Computed values

We ran r2SCAN on cubic Laves phase PuRh2 and found that its permittivity at 633 nm (ε1) is -9.1 and its permittivity at 633 nm (ε2) is 29.
We ran r2SCAN on pyrochlore Ca2Ir2O7 and found that its permittivity at 633 nm (ε1) is -0.38 and its permittivity at 633 nm (ε2) is 0.72.
We ran r2SCAN on Fe4Co5 [I4/mmm] and found that its permittivity at 633 nm (ε1) is -2.7.
We ran r2SCAN on HoNi2Ge2 [I4/mmm] and found that its permittivity at 633 nm (ε1) is -0.51.
We ran r2SCAN on W2Co21B6 [Fm-3m] and found that its permittivity at 633 nm (ε1) is -0.97.
We ran r2SCAN on FeCo3 [Fm-3m] and found that its permittivity at 633 nm (ε1) is -2.2.
We ran r2SCAN on Rh3Te2 [Cmcm] and found that its permittivity at 633 nm (ε1) is -0.39.
We ran r2SCAN on V6PdGe [Pm-3] and found that its permittivity at 633 nm (ε1) is -4.7.
When RbAgF3 [I4/mcm] is calculated with r2SCAN, the permittivity at 633 nm (ε1) is -1.7 and the permittivity at 633 nm (ε2) is 0.98.
When Fe4CoGe2 [R-3m] is calculated with r2SCAN, the permittivity at 633 nm (ε1) is -1.3.
We ran r2SCAN on ZrFe4Al [F-43m] and found that its permittivity at 633 nm (ε1) is 0.64.